formula  symmetry  case  functional  result
In₂Sn₂O₇  Fd3̄m, no. 227  -  HSE06@PBE  calculated minimum direct energy gap 2.006 eV
titanium dioxide (TiO₂)  Fm3̄m, no. 225  at the lattice parameters of ZrO₂  PET-OMat-S (machine-learned potential)  lowest ω_opt(Γ) (< 0 if imaginary) -255.3 cm-1
HfNb₃Si₄  Pmmn, no. 59  -  DFT-PBEsol  formation enthalpy -0.4 eV/atom
WMoS₃Te  P3m1, no. 156  under biaxial strain of +2% in the (0001) plane  DFT-r2SCAN  calculated energy band gap 0.2 eV